First-principles data

When CaSnSeTe (space group Pmm2) is calculated with SevenNet-0 (machine-learned potential) (remark: without LO-TO splitting), the top zone-centre optical mode is 144 cm^-1.
When WNb2C2Si (space group P63/mmc) is calculated with PBEsol, the theoretical band gap Eg is 0.00 eV.
When Cs2NaGaBr6 (space group Fm-3m) is calculated with PBEsol, the average volume per atom is 31.9 Å^3/atom.
We ran PBEsol on Be3Cd2Zn2Se7 (space group R3m) and found that its minimum optical phonon frequency ω_min at the Γ point (imaginary modes negative) is 26.35 cm^-1.
When Mg3BeAs2O (space group P4/mmm) is calculated with TPSS, the formation energy from the elements is -0.77 eV per atom.
When BeZn4SeTe4 (space group Imm2) (biaxial ε∥ = -0.75%, (001) plane) is calculated with r2SCAN, the minimum optical phonon frequency ω_min at the Γ point (imaginary modes negative) is 46.90 cm^-1, the mean electronic dielectric constant ε∞ is 7.435 and the zero-frequency electronic refractive index (directional average) is 2.727.
We ran PET-OMat-S (machine-learned potential) on Ga2AlBP4 (space group P3m1) and found that its average volume per atom is 18.5 Å^3/atom.
We ran r2SCAN on LuAgOS (space group Cmme) (at the lattice parameters of LuAuOS) (remark: without LO-TO splitting) and found that its top zone-centre optical mode is 536 cm^-1.
We ran HSE06+D3(BJ) on CrIrTe (space group Cmcm) and found that its average volume per atom is 18.4 Å^3/atom.
We ran SG4 on NaSnAlF6 (space group P1) and found that its hole effective mass (harmonic mean over directions) is 2.251 m_e.
In the lab, unstrained ZnGeN2 (orthorhombic, Pna21) shows a band gap of 3.3 eV (direct). When ZnGeN2 (space group R-3m) (biaxial ε∥ = +1%, (10-10) plane) is calculated with r2SCAN, the theoretical smallest direct gap is 1.374 eV.
When W2Al (space group I4/mcm) is calculated with PET-OMat-S (machine-learned potential) (remark: without LO-TO splitting), the top zone-centre optical mode is 518 cm^-1.
We ran HSE06 on GaAl4P4Sb (space group R3m) and found that its theoretical band gap Eg is 0.65 eV.
We ran PBEsol on AgCu5 (space group P4/mmm) and found that its formation energy from the elements is 0.05 eV per atom.
We ran r2SCAN on Li4BaP2 (space group R-3m) and found that its hole effective mass (harmonic mean over directions) is 0.529 m_e.
When LiBaScP2 (space group I-4m2) is calculated with HSE06, the formation energy from the elements is -1.26 eV per atom.
We ran r2SCAN on AlB2N2P (space group I-4m2) (-1.5% axial strain in the [110] direction) and found that its minimum optical phonon frequency ω_min at the Γ point (imaginary modes negative) is 285.0 cm^-1, its orientation-averaged phonon thermal conductivity at 300 K is 52.34 W/m·K, its lattice thermal conductivity perpendicular to the c axis at 300 K is 59.59 W/m·K and its directionally averaged lattice thermal conductivity at 300 K without isotope scattering is 53.94 W/m·K.
We ran PBEsol+DMFT on HfTiB4 (space group P6/mmm) ((2,2) superlattice) and found that its largest paramagnetic-state d-shell local moment at long times is 0.000 μ_B, its largest instantaneous d-shell magnetic moment is 1.550 μ_B and its mass enhancement factor is 1.053.
We ran HSE06 on YAuSSe (space group Cmm2) and found that its formation energy from the elements is -1.35 eV per atom.
We ran PBEsol on NaAu3HfTe4 (space group P-43m) and found that its formation energy from the elements is -0.39 eV per atom.
When Ti4CoPd (space group Cmmm) is calculated with HSE06, the formation energy from the elements is -0.28 eV per atom.
When SrNb2Pt2 (space group I4/mmm) is calculated with LDA, the average volume per atom is 20.7 Å^3/atom.
We ran HSE06 on Ba2CaRuSe6 (space group I4/m) (remark: doubtful: it includes the strain energy of another functional's geometry) and found that its formation energy from the elements is -1.29 eV per atom.
We ran AM05 on Ca2MgN2 (space group C2/m) (-1% biaxial strain in the (001) plane) and found that its theoretical band gap Eg is 0.17 eV.
We ran RPA@r²SCAN on InAl2AsSb2 (space group P3m1) and found that its formation energy from the elements is -0.31 eV per atom.
When Nb2AlC (space group R3m) is calculated with r2SCAN, the average volume per atom is 14.5 Å^3/atom.
We ran HSE06+D3(BJ) on BiSb3Se6 (space group Pm) and found that its average volume per atom is 26.2 Å^3/atom.
When Ni4Au (space group R-3m) is calculated with HSEsol (remark: doubtful: the cell isn't fully relaxed), the magnetic moment is 0.71 μB/atom.
We ran PBEsol on BaNiAs2 (space group Cmcm) and found that its density of states within about 0.2 eV of the Fermi energy is 0.386 states/eV per atom.
When Ca2IrCuN2 (space group Pmmm) is calculated with HSE06, the minimum optical phonon frequency ω_min at the Γ point (imaginary modes negative) is 73.16 cm^-1.
When HgNO2 (space group P21/c) (at a pressure of 3 GPa) is calculated with rVV10 (remark: without LO-TO splitting), the top zone-centre optical mode is 1356 cm^-1.
We ran PBEsol on Sc2Zn (space group I4/mmm) and found that its K0 is 70 GPa.